DFT results

## Ag2ZnSiS4 (I-4), (123) surface
r2SCAN+rVV10 results
surface energy: 0.69 J/m²

## Ra2Hf6N9 (P21/c), (100) surface
r2SCAN results
surface energy: 0.23 J/m²

## Mg15BeSnSi15As24P8 (P1), (1 1 0) face
r2SCAN results
remark: may be polar
surface energy: 0.80 J/m²

## LiFeO2 (C2/m), (1 0 -2) face
r2SCAN results
surface energy: 1.14 J/m²

## KBe6I13 (R-3), (4-3-11) face
r2SCAN+rVV10 results
surface energy: 0.24 J/m²

## Li7CuGa8Te16 (P-4), (2 1 1) face
r2SCAN results
surface energy: 0.46 J/m²

## V3Re4Al (I4/mmm), (1 0 4) face
r2SCAN results
surface energy: 3.45 J/m²

## Os4ZnGa6Si (P2), (0 0 1) face
r2SCAN results
surface energy: 2.05 J/m²

## Mn2ZnC (P63/mmc), (0001) face
r2SCAN results
surface energy: 1.75 J/m²

## KMgBi (Pnma), (1 0 1) face
r2SCAN results
surface energy: 0.30 J/m²

## Ba9Sn11O30 (P1), (1 1 0) face
r2SCAN results
surface energy: 1.22 J/m²

## TiTe3 (P21/m), (1 0 -3) face
vdW-DF-cx results
remark: perhaps lowered by a distortion
surface energy: 0.32 J/m²

## Re2O7 (R-3), (11-23) face
r2SCAN results
surface energy: 0.09 J/m²

## Sr2YPaO6 (P21/c), (1 0 0) face
r2SCAN results
surface energy: 1.20 J/m²

## NaSiSe2 (P2/c), (010) surface
r2SCAN+rVV10 results
surface energy: 0.35 J/m²

## Sr2ZnO3 (C2/c), (0 1 0) face
r2SCAN results
surface energy: 0.92 J/m²

## NaNbSe2 (P63/mmc), (0001) face
r2SCAN+rVV10 results
surface energy: 0.78 J/m²

## Ti3Ge (I4/mmm), (1 1 4) face
r2SCAN results
surface energy: 1.92 J/m²

## LuSc2N (P63/mmc), (0001) surface
r2SCAN results
surface energy: 1.22 J/m²

## MoTe2 (P-62c), (0001) face
r2SCAN+rVV10 results
surface energy: 0.15 J/m²

## B4AsP3 (P-43m), (3 1 1) face
r2SCAN+rVV10 results
remark: may be polar
surface energy: 2.41 J/m²

## La2MnO4 (P42/ncm), (1 1 2) face
r2SCAN+U results
surface energy: 0.78 J/m²

## Ba4SrAs4 (Cmce), (0 0 1) face
r2SCAN results
surface energy: 0.46 J/m²

## Ta6S (C2/c), (100) surface
r2SCAN results
surface energy: 2.24 J/m²